Computed values

HfZr2Ag (P4/mmm, no. 123) / DFT (PBEsol) (remark: without LO-TO splitting) / highest zone-center phonon frequency: 181 cm⁻¹